| Formula | Case | Method | Remark | ⁶⁷Zn C_Q [MHz] |
|---|---|---|---|---|
| amorphous InGaZnO4 of low density (5.53 g/cm³) | Zn atom (bonded to 4 O; 2.48 Å from the defect) at interstitial H (charge -1; as a hydroxyl; nearest metals Ga at 2.4 Å, Zn at 2.5 Å, Zn at 2.5 Å, Zn at 2.9 Å and Ga at 3.1 Å) | LAK on r²SCAN geometries | such values missed their lab check; a learned potential made the glass; it may ionize in a larger cell; metals trap two of the electrons, and in HSE06 such forms are almost never as stable as charge +1; includes a lasting rearrangement of the glass | -23.5 |